Computed values

| crystal | case | theory | remark | intrinsic coercive field for forward switching, from the steepest slope of the energy path [MV/cm] | homogeneous-switching coercive field from the path's steepest slope, backward [MV/cm] |
|---|---|---|---|---|---|
| Pca2₁ Hf$_{0.5}$Zr$_{0.5}$O$_2$ with Al on 6.25% and W on 3.12% of the cation sites | stress-free, one quasi-random Zr15Hf14Al2WO64 cell, uniform polarization reversal with oxygen crossing the cation planes, through Pbcm | DFT (PBEsol) | the same calculation in r2SCAN+rVV10 missed its lab check; real films switch at far lower fields | 15.2 | 15.6 |
| polar orthorhombic (Pca21) HfO2 with La on 6.25% of the cation sites and compensating vacancies on 1.56% of the O sites | (001) film at -3% biaxial strain, one quasi-random Hf30La2O63 cell, uniform polarization reversal with oxygen crossing the cation planes, through Pbcm | DFT (PBEsol) | the same calculation in r2SCAN+rVV10 missed its lab check; real films switch at far lower fields | 20.4 | 19.1 |